AlScTe (P4/nmm, No. 129) by r2SCAN → theoretical band gap 0.0 eV
CuHfLuS4 (P4122, No. 91) by r2SCAN → theoretical band gap 0.3 eV
GaSiTe (R-3m, No. 166) by r2SCAN+rVV10 → theoretical band gap 0.8 eV
silver indium ditelluride (P-4m2, No. 115) by HSE06 → theoretical band gap 0.7 eV [measured: AgInTe2 (I-42d): band gap = 0.93 eV]
MnNi (P4/nmm, No. 129) by r2SCAN → theoretical band gap 0.0 eV [measured: MnNi (L1_0, P4/mmm): band gap = 0 eV (a metal, no gap)]
InLiS5Zn3 (P1, No. 1) by HSE06 → theoretical band gap 3.2 eV
Ca5Ge4Mg4 (I4/m, No. 87) by r2SCAN → theoretical band gap 0.0 eV
HfTi2O6 (C2/m) by HSE06 → theoretical band gap 4.7 eV
MgBeSn2P4 (I-4) by HSE06 → theoretical band gap 1.9 eV
Cs8I6Pd (I4/mmm, No. 139) by HSE06 → theoretical band gap 1.8 eV
RbScSeTe (R3m, No. 160) by HSE06 → theoretical band gap 1.6 eV
Ge4Li10O20SiSr5 (C2, No. 5) by HSE06 → theoretical band gap 5.9 eV